Simulation summary

We ran PBE on a NaCu₄Sb₂(112̄0) slab (R3̄m) (8.6 Å thick film) and found that its nearest-neighbor distance averaged over all atoms is 2.632 angstrom, its film thickness (nucleus to nucleus) is 6.998 angstrom and its min. internuclear distance is 2.463 angstrom. We ran r2SCAN on an α-vanadium(V) oxide(010) slab (Pmmn) (17.5 Å thick film) and found that its nearest-neighbor distance averaged over all atoms is 1.697 angstrom, its film thickness (nucleus to nucleus) is 15.96 angstrom and its min. internuclear distance is 1.590 angstrom. We ran PBEsol on a TlAlPAs(112̄0) slab (P3m1) (6.2 Å thick film) and found that its nearest-neighbor distance averaged over all atoms is 2.429 angstrom, its film thickness (nucleus to nucleus) is 4.649 angstrom and its min. internuclear distance is 2.321 angstrom. We ran PBE+D3(BJ) on an isolated sheet of berndtite (tin(IV) sulfide) (P3̄m1) (4 ML) and found that its nearest-neighbor distance averaged over all atoms is 2.584 angstrom, its out-of-plane distance between the outermost atoms is 20.42 angstrom and its average layer spacing d_avg is 5.820 angstrom. When an InSc₂N₃(010) slab (Immm) (6.8 Å thick film) is calculated with PBEsol, the nearest-neighbor distance averaged over all atoms is 2.219 angstrom, the film thickness (nucleus to nucleus) is 4.569 angstrom and the min. internuclear distance is 2.177 angstrom. We ran PBEsol on a FeSi-type cobalt monosilicide(001) slab (6.6 Å thick film) and found that its nearest-neighbor distance averaged over all atoms is 2.288 angstrom, its film thickness (nucleus to nucleus) is 5.084 angstrom and its min. internuclear distance is 2.268 angstrom. We ran PBEsol on a MoGeSi(110) slab (C2/m) (12.0 Å thick film) and found that its nearest-neighbor distance averaged over all atoms is 2.562 angstrom, its film thickness (nucleus to nucleus) is 10.94 angstrom and its min. internuclear distance is 2.508 angstrom. When a GeSc₂SeTe₃(010) slab (Imm2) (8.8 Å thick film) is calculated with PBE, the nearest-neighbor distance averaged over all atoms is 2.724 angstrom, the film thickness (nucleus to nucleus) is 6.392 angstrom and the min. internuclear distance is 2.586 angstrom. When the (11-20) surface of TiP-type HfP (P63/mmc) (9.1 Å film) is calculated with r2SCAN, the nearest-neighbor distance averaged over all atoms is 2.513 angstrom, the film thickness (nucleus to nucleus) is 7.705 angstrom and the min. internuclear distance is 2.447 angstrom. When the (10-10) surface of TiS (P63/mmc) (5.6 Å film) is calculated with PBE, the nearest-neighbor distance averaged over all atoms is 2.425 angstrom, the film thickness (nucleus to nucleus) is 4.730 angstrom and the min. internuclear distance is 2.408 angstrom. We ran PBE+D3(BJ) on an isolated sheet of WSeTe (P6₃mc) (1L) and found that its nearest-neighbor distance averaged over all atoms is 2.604 angstrom, its out-of-plane distance between the outermost atoms is 3.513 angstrom and its a is 3.390 angstrom. We ran PBE on the (100) surface of PtPdSi2 (Pmn21) (3.6 Å film) and found that its nearest-neighbor distance averaged over all atoms is 2.431 angstrom, its film thickness (nucleus to nucleus) is 2.550 angstrom and its min. internuclear distance is 2.431 angstrom. When a (110)-cut slab of gallium bismuthide (t ≈ 13 Å, outermost Bi atoms replaced with P) is calculated with PBEsol, the nearest-neighbor distance averaged over all atoms is 2.564 angstrom, the out-of-plane distance between the outermost atoms is 10.69 angstrom and the dNN between a substituted site and the rest of the film is 2.333 angstrom. We ran PBE on a HfTiN₂(100) slab (P4/nmm) (9.4 Å thick film) and found that its nearest-neighbor distance averaged over all atoms is 2.100 angstrom, its film thickness (nucleus to nucleus) is 7.809 angstrom and its min. internuclear distance is 2.007 angstrom. We ran r2SCAN on a Cd₅S₂Se₂Te(100) slab (I4̄m2) (4.3 Å thick film) and found that its nearest-neighbor distance averaged over all atoms is 2.548 angstrom, its film thickness (nucleus to nucleus) is 3.508 angstrom and its min. internuclear distance is 2.464 angstrom. When a Sc₂GaN₃(101̄0) slab (P3̄m1) (10.9 Å thick film) is calculated with PBE, the nearest-neighbor distance averaged over all atoms is 2.066 angstrom, the film thickness (nucleus to nucleus) is 9.839 angstrom and the min. internuclear distance is 1.909 angstrom. We ran PBEsol on the (001) surface of rock-salt NbC (Fm-3m) (4.4 Å film) and found that its nearest-neighbor distance averaged over all atoms is 2.127 angstrom, its film thickness (nucleus to nucleus) is 2.236 angstrom and its min. internuclear distance is 2.127 angstrom. When a Sr₂TiSnO₆(100) slab (I4/m) (5.6 Å thick film) is calculated with PBEsol, the nearest-neighbor distance averaged over all atoms is 2.006 angstrom, the film thickness (nucleus to nucleus) is 4.776 angstrom and the min. internuclear distance is 1.753 angstrom. When the (110) surface of HfZrO4 (I41/a) (7.1 Å film) is calculated with PBEsol, the nearest-neighbor distance averaged over all atoms is 2.006 angstrom, the film thickness (nucleus to nucleus) is 5.656 angstrom and the min. internuclear distance is 1.984 angstrom. We ran PBEsol on the (101) surface of Pt2Si (I4/mmm) (9.8 Å film) and found that its nearest-neighbor distance averaged over all atoms is 2.396 angstrom, its film thickness (nucleus to nucleus) is 7.696 angstrom and its min. internuclear distance is 2.358 angstrom. We ran PBE on a TiPdSi₂(010) slab (P2₁/m) (5.3 Å thick film) and found that its nearest-neighbor distance averaged over all atoms is 2.444 angstrom, its film thickness (nucleus to nucleus) is 4.105 angstrom and its min. internuclear distance is 2.359 angstrom. We ran PBE on the (100) surface of epsilon-Ag3Sn (Pmmn) (9.8 Å film) and found that its nearest-neighbor distance averaged over all atoms is 2.969 angstrom, its film thickness (nucleus to nucleus) is 7.427 angstrom and its min. internuclear distance is 2.953 angstrom. When a (001) film of RbBr (about 10 Å thick, with K for the outermost Rb) is calculated with PBEsol, the nearest-neighbor distance averaged over all atoms is 3.316 angstrom, the out-of-plane distance between the outermost atoms is 6.742 angstrom and the dNN between a substituted site and the rest of the film is 3.261 angstrom. When a Si₂CGe(112̄0) slab (R3m) (6.9 Å thick film) is calculated with PBE, the nearest-neighbor distance averaged over all atoms is 2.015 angstrom, the film thickness (nucleus to nucleus) is 6.818 angstrom and the min. internuclear distance is 1.844 angstrom. We ran PBEsol on an InGaAs₂(100) slab (Pmn2₁) (4.2 Å thick film) and found that its nearest-neighbor distance averaged over all atoms is 2.457 angstrom, its film thickness (nucleus to nucleus) is 2.693 angstrom and its min. internuclear distance is 2.402 angstrom. We ran PBEsol on a NiFe(001) slab (C2/m) (17.0 Å thick film) and found that its nearest-neighbor distance averaged over all atoms is 2.401 angstrom, its film thickness (nucleus to nucleus) is 15.65 angstrom and its min. internuclear distance is 2.369 angstrom. When an Au₂AgPd(112̄0) slab (P6̄m2) (8.7 Å thick film) is calculated with PBE, the nearest-neighbor distance averaged over all atoms is 2.788 angstrom, the film thickness (nucleus to nucleus) is 7.254 angstrom and the min. internuclear distance is 2.709 angstrom. When a Ga₂Al₃As₂Sb₃(010) slab (Cm) (8.5 Å thick film) is calculated with PBE, the nearest-neighbor distance averaged over all atoms is 2.557 angstrom, the film thickness (nucleus to nucleus) is 7.244 angstrom and the min. internuclear distance is 2.455 angstrom. We ran PBEsol on a Co₄Pd₃(100) slab (C2/m) (5.2 Å thick film) and found that its nearest-neighbor distance averaged over all atoms is 2.464 angstrom, its film thickness (nucleus to nucleus) is 4.573 angstrom and its min. internuclear distance is 2.376 angstrom. We ran PBEsol on an α-PbO2-type germania(100) slab (Pbcn) (4.3 Å thick film) and found that its nearest-neighbor distance averaged over all atoms is 1.791 angstrom, its film thickness (nucleus to nucleus) is 4.182 angstrom and its min. internuclear distance is 1.766 angstrom. We ran PBE on a LiNiAl₂(110) slab (Fm3̄m) (6.2 Å thick film) and found that its nearest-neighbor distance averaged over all atoms is 2.530 angstrom, its film thickness (nucleus to nucleus) is 5.899 angstrom and its min. internuclear distance is 2.474 angstrom. We ran PBE on the (010) surface of Ga3AlP2As2 (Cm) (6.0 Å film) and found that its nearest-neighbor distance averaged over all atoms is 2.392 angstrom, its film thickness (nucleus to nucleus) is 4.571 angstrom and its min. internuclear distance is 2.344 angstrom.